{"formula": "arsenopyrite iron arsenide sulfide", "case": "-1% biaxial strain parallel to (100)", "xc": "LDA", "d_max from As to its first coordination shell [Å]": 2.365, "ε_zz (z normal to the (100) plane) [%]": 0.366}
{"formula": "orthorhombic LiLaVAs₂", "sg": "Pmmm, orthorhombic", "case": "+2.4% biaxial strain parallel to (100)", "xc": "PBEsol", "d_max from As to its first coordination shell [Å]": 3.214, "ε_zz (z normal to the (100) plane) [%]": -1.582}